DFT results

Formula  Symmetry  Functional  Cell volume per atom [Å3/atom]
LiMgF₃  Cmcm, orthorhombic  PBE  10